First-principles data

We ran DFT (PBEsol) on a (100) slab of SrPd2InSn (thickness ≈ 9 Å, indices referred to the ordered cell, Ge substituted for the outermost Sn) and found that its work function is 3.73 eV.

We ran rMS-RPBEl on AuHf [P4/nmm] and found that its density of states within about 0.2 eV of the Fermi level is 0.487 states/eV per atom and its mean Fermi velocity is 5.063 10⁵ m/s.

We ran PET-OMAD-S+D3(BJ) (machine-learned potential) on neutral antisite arsenic on the phosphorus sublattice (AsP) in Al5P2AsSb2 [Imm2] (supercell size: 70 atoms, reference: pure elements) and found that its defect formation energy is 0.24 eV.

When In2SnS [I-42d] is calculated with DFT (r2SCAN), the volume is 31.1 Å³/atom.

We ran optB86b-vdW on Zr4O [Pm-3m] and found that its density of states within about 0.4 eV of the Fermi level is 0.861 states/eV per atom.

When a sheet of In2S2Se [R-3m] (2 layers) is calculated with DFT-LDA (remark: doubtful: the cells may differ in a second way, such as a distortion that only some of them made, so their differences needn't come from the stated change), the mean electron mass is 0.29 m_e.

We ran r²SCAN+SOC on a phosphorus substitutional on sulfur (PS) (site 7 of 10) in Ta3NbMoS10 [Cm] (1 out of 30) (remark: doubtful: the average over energy may be far from the value at the Fermi level itself, and can even change the other way) and found that its density of states within about 0.4 eV of the Fermi level is 0.506 states/eV per atom.

When InGa3Te3S [P3m1] is calculated with r²SCAN+D3(BJ), the lattice constant a is 4.027 Å and the lattice constant c is 16.78 Å.

We ran MS0 on Sr2SiF8 [C2/m] and found that its theoretical band gap is 7.45 eV.

When Ir substituting for In in wurtzite InSb [P63mc] (5.56% Ir) is calculated with DFT (r2SCAN), the lattice constant a is 4.602 Å, the lattice constant c is 7.569 Å, the mean distance from the doped site to its 4 nearest neighbours is 2.551 Å and the change in volume per atom is -1.456 %.

We ran DFT (r2SCAN) on the (001) face of TaSn [P213] (13.5 Å thin film) and found that its surface energy is 1.42 J/m2.

When CsNa2H3 [Immm] is calculated with DD-RSH-CAM, the theoretical widest gap near the Fermi level is 5.328 eV and the theoretical gap between filled and empty levels is 5.328 eV.

We ran hybrid DFT (HSE06) on the (100) face of SrMg2PtGe [I4mm] (8.8 Å thin film) and found that its density of states within about 0.2 eV of the Fermi level is 0.366 states/eV per atom.

We ran PET-OMat-S (machine-learned potential) on the (001) surface of AuAg3 [Cmcm] (4.7 Å film) and found that its surface energy is 0.69 J/m2.

We ran PBEsol0 on CdHg3Se3Te [R3m] and found that its theoretical widest gap near the Fermi level is 0.720 eV and its theoretical gap between filled and empty levels is 0.720 eV.

When Sb substituting for Sn (site 3 of 6) in Sn6GeSi5 [Pm] (1 in 12) is calculated with PET-OMat-S (machine-learned potential), the substitution energy is 0.12 eV.

When a neutral selenium vacancy (VSe) (site 1 of 3) in Mo4S2Se3Te3 [P1] (supercell size: 24 atoms, reference: pure elements) is calculated with DFT-LDA (remark: doubtful: it includes the strain energy of another functional's geometry), the defect formation energy is 3.23 eV.

When a carbon substitutional on nitrogen (CN) (site 1 of 4) in Sn3Ge2SiN8 [R3m] (1 out of 32) is calculated with HSEsol (remark: doubtful), the theoretical widest gap near the Fermi level is 0.755 eV and the theoretical gap between filled and empty levels is 0.755 eV.

When the (010) face of Cs2CdAsH [P21/m] (6.7 Å thin film) is calculated with hybrid DFT (HSE06), the theoretical band gap is 1.21 eV.

We ran DFT (PBEsol) on the (100) surface of Ta3Ni4 [I4/mmm] (6.3 Å film) and found that its surface energy is 3.17 J/m2.

We ran DFT (PBEsol) on a neutral Mg-on-Hf antisite in MgHf2Pd9 [P4/mmm] (24-atom cell) and found that its density of states within about 0.4 eV of the Fermi level is 0.699 states/eV per atom.

When a nitrogen substitutional on carbon (NC) (site 3 of 8) in Ti3Si5C8 [Pm] (1 out of 16) is calculated with r²SCAN+rVV10, the net spin moment of the cell is 1 μB and the largest spin moment on one atom is 0.109 μB.

We ran DFT (PBEsol) on NiPd5Sn8 [P1] and found that its volume is 19.8 Å³/atom.

We ran HLE17 on the (100) surface of HgGeSe [Pmn21] (9.7 Å film) and found that its ionization energy is 5.80 eV.

When neutral argon at an interstitial site (Ar(i)) in Cu2SiSe3 [Imm2] (30-atom simulation cell) is calculated with HSEsol, the density of states within about 0.4 eV of the Fermi level is 0.021 states/eV per atom.

When KScTi2O6 [C2/c] is calculated with DFT (r2SCAN), the hole mass (harmonic mean over directions) is 2.736 m_e.

When Pb7Sn2 [P-31m] is calculated with optB86b-vdW, the theoretical band gap is 0.00 eV.

When the (101) face of CsRu2As2 [I4/mmm] (3.9 Å thin film) is calculated with DFT (r2SCAN), the mean distance to the nearest neighbour is 2.635 Å, the distance between the film's outermost nuclei is 2.720 Å and the shortest distance between two atoms is 2.335 Å.

We ran r²SCAN+D3(BJ) on a neutral sulfur vacancy (VS) (next to 2 Hf and 1 Zr) in Hf3ZrS2Se6 [Cm] (36-atom simulation cell) and found that its theoretical widest gap near the Fermi level is 1.177 eV and its theoretical gap between filled and empty levels is 0.000 eV.

When Ba3Mg3Au6Zn2Cd [C2] is calculated with SG4 (remark: doubtful: it includes the strain energy of another functional's geometry), the energy of formation is -0.48 eV/atom.

We ran PET-OMat-S (machine-learned potential) on a potassium substitutional on strontium (KSr) in SrAgCu2Sb2 [P-3m1] (1 out of 4) and found that its substitution energy is 1.32 eV.

We ran MS-B86bl on a (100) slab of NbPt6Ni2 (thickness t ≈ 11 Å (ordered-cell indices)) and found that its work function is 5.00 eV.